First-principles data

Crystal  Symmetry  Case  measured  Theory  Remark  Formation energy [eV/atom]
tetragonal silicon disulfide  #122  -  SiS2 (Ibam): formation enthalpy = -250.6 kJ/mol (298 K)  DFT-PBE  -  -0.6
ordered Ga0.5Al0.5Sb  #8  -  -  DFT-r2SCAN  doubtful: it includes the strain energy of another functional's geometry  0.1
1T-tin diselenide  -  -  formation enthalpy = -124.7 kJ/mol, or -0.4308 eV/atom (298 K)  PBE+D3(BJ)  -  -0.4
ZrTa2C3  #164  -  -  r2SCAN+SOC  doubtful: it includes the strain energy of another functional's geometry  -0.9
Te2As2S  #12  -  -  PET-OMat-S+D3(BJ) (machine-learned potential)  doubtful: it relaxed to a cell whose proportions differ from the given one's by over 8%  0.0
ordered AlTe0.5Se0.5  #187  -  -  PET-OMat-S+D3(BJ) (machine-learned potential)  -  -0.4
SnGe2O6  #5  -  -  MACE-MPA-0+D3(BJ) (machine-learned potential)  -  -1.7
ordered Sn0.5Si0.5O2  #109  -  -  MACE-MPA-0 (machine-learned potential)  -  -2.2
ordered CsIn0.5Al0.5Br0.5Cl2.5  #107  -  -  SevenNet-0+D3(BJ) (machine-learned potential)  -  -1.8
In3Ga3S3TeSe2  -  nanosheet  -  DFT-PBEsol  -  -0.5
SnGeBiSb3Se8  -  nanosheet  -  MACE-MPA-0 (machine-learned potential)  -  -0.3
ordered In0.5Ga1.5O3  #146  -  -  DFT-PBE  -  -1.7
MoRu  #187  -  -  PET-OMAD-S (machine-learned potential)  -  0.1
PtPdSi2  #26  -  -  DFT-PBE  doubtful: it includes the strain energy of another functional's geometry  -0.6
α-lanthanum dicarbide  -  -  formation enthalpy = -17 kcal/mol (298 K)  DFT (LDA)  doubtful: it includes the strain energy of another functional's geometry  0.0
CdAsP  #24  -  -  DFT-r2SCAN  -  -0.1